First-principles data

Task: estimate the GGA-PBEsol result for the point defect v_Al[0] (site 2 of 3) in InGaAl3N5 (Imm2, no. 44) (supercell of 50 atoms).
Answer: net magnetic moment of the simulation cell (spin only) 3 Bohr magnetons and maximum atom-resolved spin moment 0.478 Bohr magnetons

Task: estimate the HSE result for the (001) surface of ZnO2 (Pa-3, no. 205) (d_slab = 7.3 Å).
Answer: average distance from each atom to its closest neighbor 1.665 Å, extent of the slab's atomic coordinates along the surface normal 5.739 Å and minimum interatomic distance 1.457 Å

Q: What does r2SCAN+SOC give for the point defect Ba_i[0] in BaPtPdIn2 (P4/nmm, no. 129) (supercell of 30 atoms)?
A: The density of states within about 0.4 eV of the Fermi energy is 0.495 states/eV per atom.

Q: What does HSE12s give for Heusler TiCu2Al?
A: The density of states within about 0.4 eV of the Fermi energy is 0.342 states/eV per atom.

Q: What does GGA-PBEsol give for a (11-20)-oriented slab of Ti2SnN (~8 Å thick, indexed on the ordered crystal's axes, outermost Sn replaced by Ge)?
A: The average distance from each atom to its closest neighbor is 2.192 Å, the thickness t measured between outermost atomic centres is 6.013 Å and the substituent–host nearest-neighbor distance in the film is 2.769 Å.

Q: What does GGA-PBEsol give for MgPb7SeS7 (Cm, no. 8)?
A: The formation energy from the elements is -0.6 eV/atom.

Q: What does TM give for a sheet of Hf3ZrTiSe9Cl (middle pair) (remark: doubtful: it includes the strain energy of another functional's geometry)?
A: The defect–defect interaction energy (negative if attractive) is 0.287 eV.

Q: What does DFT-LDA give for Cl substituting for S (site 1 of 4) in Zr2TiVS8 (P-3m1) (1 in 24) (remark: doubtful: the moment doesn't fit the electron count, so bands are partly filled on this k-mesh)?
A: The net magnetic moment of the simulation cell (spin only) is 3.625 Bohr magnetons and the maximum atom-resolved spin moment is 1.067 Bohr magnetons.